Simulation summary

formula, system, theory, M_tot per cell [Bohr magnetons], largest local spin magnetic moment μ_spin [Bohr magnetons]
triclinic La2W2O9, "substitutional silver on the tungsten site (Ag_{W}) (5-fold site), 1/4 substitution", optB86b-vdW, 1, 0.525